* Co2P2O7 in P21/c: r²SCAN+U effective electron mass m*e (∥ [101]) 29 m_0
* Y3ScCu4 in P4/mmm, tetragonal: DFT (r2SCAN) shear modulus G 38.7 GPa, Young's modulus (Y) 99.8 GPa, lateral contraction ratio ν 0.29, ρ 5.94 g/cc, bulk modulus −V(∂P/∂V) 78.8 GPa, universal anisotropic index 0.01